First-principles data

Calculations on scandium zirconium tantalum oxide (ScZrTaO6) (#102) with r²SCAN yield a cohesive energy with spin-orbit coupling of 7.32 eV/atom.